* the coincidence interface of Rh(111) with N-terminated WC-type TaN(0001), matched at 16:13 surface cells, rotated by 13.9°, TaN strained by 1.5% and 1.5%: r²SCAN (remark: not checked against measurements; an idealized interface) work of cleaving inside the Rh, leaving its interfacial layer attached 4.37 J/m²
* coincidence interface of Rh(111) with β-Si3N4(0001), matched at 25:3 surface cells, rotated by 30°, Si3N4 strained by 2% and 2%: RPBE (remark: not checked against measurements; an idealized interface) work of cleaving inside the Rh, leaving its interfacial layer attached 3.11 J/m²